First-principles data

Crystal, Space group, Case, Functional, Result
orthorhombic Au₂FePd₃, #65, -, DFT-r2SCAN, saturation magnetization 0.53 T; DOS spin polarization at EF -44 %
triclinic C₁₂H₁₁BrN₂O, #2, -, r2SCAN+rVV10, valence-band separation Ev1 − Ev2 0.11 eV
orthorhombic Nb₃Pt₂Ru, #51, -, DFT-r2SCAN, size of the spin moment per niobium atom with spin-orbit interaction included 0.18 μB
YMg2P2, P-3m1, -, DFT-r2SCAN, Mg–P nearest-neighbor distance 2.53 Å; Y–P nearest-neighbor distance 2.94 Å
olivine-type Ca₂Se₄Si, -, -, r2SCAN+SOC, r2SCAN+SOC band gap 2.86 eV
NbNi9Sn2, P4/mmm, 119Sn Mössbauer spectrum, DFT-r2SCAN, "δIS (Sn, rel. to CaSnO₃ or SnO₂) 1.36 mm/s; Mössbauer quadrupole splitting of tin -0.09 mm/s; EFG tensor eigenvalue Vzz for Sn 1.09 ×10²¹ V/m²; EFG asymmetry (Sn) 0.00"
tetragonal NbPd₂Pt₅, #139, -, DFT-r2SCAN, avg. Im ε_inter for λ from 800 to 2500 nm 73
tetragonal EuNiOSe, #129, -, DFT-r2SCAN, saturation magnetization 0.85 T; DOS spin polarization at EF 93 %